DFT results

CdSe (P6222, no. 180) | HSE06 | calculated band-gap energy: 0.8 eV [measured: CdSe (phase not stated): band gap = 1.8 eV (300 K, direct; wurtzite or zinc blende not distinguished)]